With r2SCAN meta-GGA, we obtain for the W-O pair (W_Hf–O_i) in m-HfO2 (charge 0, atom: O with 1 W at 1.97 Å, 2 Hf at 2.22 to 2.28 Å and 4 O at 2.26 to 2.51 Å, part of the defect) a ground-state Bader charge of O of -1.16 e.
Calculations on an O atom (in C4H13HfN2O; bonded to H and Hf; accepting an H bond from O) of the adsorbed product of the step O-Hf(C5H5)(NMe2)2* + H2O → O-Hf(NMe2)2(OH)* + CpH (earlier: HfCp(NMe2)3 binds at O-H and loses NMe2 as HNMe2) on α-cristobalite SiO2(101) with 4.9 single silanols per nm² (coverage 0.61 per nm²) with r2SCAN on r2SCAN+rVV10 geometries (remark: the product may have lower forms) yield a ground-state Bader charge of O of -1.30 e, a q_Bader(O) with the core hole (hole charge included) of -0.95 e and a Bader electron gain ΔN of the adsorbate in response to core ionization (overestimates the transferred charge) of 0.15.